First-principles data

Compound	Symmetry	Case	Method	Remark	Result
BaAuGa2	-	(11-20) film, about 9 Å thick (on the ordered crystal's own axes), with In for the outermost Ga	r2SCAN	-	work function φ 3.5 eV
Cu3MoTe4	P-43m	-	PBEsol+DMFT	-	largest long-lived d-shell local moment in the paramagnetic state 0.600 Bohr magnetons; largest instantaneous d-shell magnetic moment 1.884 Bohr magnetons
AlGa6YN8	P-42m	neutral Al self-interstitial (Al_i), 32-atom supercell	optPBE-vdW	-	total spin moment ms of the cell 1 Bohr magnetons; largest single-site spin moment (m_max) 0.165 Bohr magnetons
Ba2HoTaO6	Fm-3m	V substituting for Ta, 1 in 4	HSE06	doubtful	computed widest DOS gap near the Fermi level EF 3.192 eV; computed HOMO-LUMO gap 3.192 eV
Al4InScN6	Cm	-	SCAN	doubtful: it includes the strain energy of another functional's geometry	E_mix (ref. ScAl2N3 and InAl2N3, both Cm) 0.413 meV per atom
Mg2Ru2Sn	P4/mbm	(100) surface, 9.9 Å film	r2SCAN	-	computed band-gap energy 0.0 eV
Mn2ZnC	R3m	(11-20) surface, 7.0 Å film	r2SCAN	-	DOS within ~0.2 eV of EF 0.441 states/eV per atom; DOS spin polarization near EF -3.13 %; largest single-site spin moment (m_max) 3.262 Bohr magnetons
ZrSc5N6	C2/m	(0 1 0) face, 14.3 Å thick	LDA	-	work function φ 2.7 eV
VY2AsO8	I-4m2	-	PBEsol	-	relative permittivity εr (electronic contribution, averaged over directions) 3.970; mean long-wavelength refractive index 1.992; Δn (ne − no) 0.182
AuPt8	Immm	-	EAM (force field)	-	volume per atom 15 Å³ per atom
AgSr2O2Br	R-3m	(11-20) face, 4.0 Å thick	HSE06	-	computed minimum vertical band gap 3.237 eV
Ag1 Be1 O4 V1	I-4, no. 82	neutral Be antisite on the Ag site, 35-atom simulation cell	r2SCAN	-	average outward relaxation of the first-neighbor shell around the defect -0.515 Å; maximum host-atom displacement Δr_max 0.528 Å
Al3B5N5P3	Cm	neutral Al monovacancy (V_Al) (site 3 of 3), 32-atom supercell	r²SCAN-L	-	computed widest DOS gap near the Fermi level EF 0.768 eV; computed HOMO-LUMO gap 0.000 eV
Ga2HgPo4	I-42m	-	r2SCAN	-	length of lattice vector a 6.180 Å; c-axis lattice parameter 12.92 Å
Sr2O5I	C2	(1 0 0) face, 9.1 Å thick	SevenNet-0 (machine-learned potential)	-	surface energy 0.9 J m⁻²
chalcopyrite AlCuTe2	-	-	BEEF-vdW	-	Voigt–Reuss–Hill shear modulus 23.04 GPa; modulus of elasticity (Hill average) 59.39 GPa; single-crystal elastic constant C11 66.66 GPa; single-crystal elastic constant C12 36.12 GPa; single-crystal elastic constant C13 37.38 GPa; single-crystal elastic constant C33 66.57 GPa